formula, system, functional, remark, "E_a(from adsorbed state, 250 °C) in the Arrhenius rate law [eV]", "log10 of the surface reaction rate constant relative to the adsorbed state, k in s⁻¹, T = 250 °C", lg of the reactive collision probability at the surface at 250 °C
a-HfO2 (6.7 OH nm⁻²) bearing O-Ru(cymene)(chd·H)* from O-H* + Ru(cymene)(chd) → O-Ru(cymene)(chd·H)*, "reaction Ru(cymene)(chd·H)* + H2 → RuH(cymene)* + chd·H2, surface cell area 1.19 nm², p = 10 Pa", transition-state theory on optB88-vdW//r2SCAN+rVV10, not checked against measurements; a lower path may exist; an unconfirmed saddle; one patch of a glass that a learned potential made; with estimated vibrations, 1.23, 0.7, -13.6